Simulation summary

Crystal & System & Functional & Remark & Result \\
\hline
pristine TiN(100) & surface Ti atom (bonded to 5 N, and to Cl of the adsorbate; level with the adsorbate-free surface's top heavy atom; one of 4 alike) beside intact adsorbed MoCl5, coverage = 0.86/nm2 & r²SCAN ΔSCF on r²SCAN+rVV10 geometries & its lab check passed, but had no case like this; may be in another magnetic state; may include a change of magnetic state & Ti 2p3/2 relative binding energy (substrate line set to zero) -0.64 eV; final-state (screening) contribution to the Ti 2p3/2 binding energy shift from the substrate line -1.04 eV \\
bare TiSi2 (001) substrate (C54 phase) & surface Ti atom (bonded to 8 Si, and to C of the adsorbate; level with the adsorbate-free surface's top heavy atom) beside reacted SiHMe3 (split into C3H9Si (on Si and Ti) and H (on Si and Ti)), coverage = 0.64/nm2 & r²SCAN ΔSCF on r²SCAN+rVV10 geometries & its lab check passed, but had no case like this; the thin slab distorts; the surface is metastable, as it has a lower form; other products may be lower & Ti 2p3/2 relative binding energy (substrate line set to zero) 0.59 eV; Ti 2p3/2 core-level shift excluding final-state screening, relative to the same line of the substrate 1.03 eV; final-state (screening) contribution to the Ti 2p3/2 binding energy shift from the substrate line -0.44 eV \\